Computed values

| Crystal | Functional | Remark | Base-10 logarithm of the membrane-crossing rate per opening in s⁻¹ from the gas phase at 1 bar and 25 °C | Base-10 logarithm of the membrane-crossing rate per opening in s⁻¹ from the gas phase at 1 bar and 400 °C |
|---|---|---|---|---|
| one N2 molecule on free-standing graphene with a single-ring six-atom vacancy cluster edged by 6 C-H groups (one H per rim carbon) | transition-state theory on rev-vdW-DF2 on r²SCAN+rVV10 geometries | not checked against measurements; rough, by a factor of ten or more; no tunnelling | -26.2 | -8.7 |